Task: estimate the r²SCAN+rVV10 result for acetylacetone (enol) adsorbed on dried amorphous SiO2, with strained, exposed Si and 1.4 free OH per nm² (0.69 intact molecules per nm²) (remark: one small patch, and a learned potential made the glass; the surface is metastable, as it has a lower form; at best metastable, as a reacted form is lower in r2SCAN+rVV10).
Answer: surface deformation energy 1.46 eV, adsorbate preparation energy 0.92 eV, adsorbate-slab interaction energy, excluding deformation energies -4.18 eV and adsorption energy contribution from nonlocal vdW correlation -0.48 eV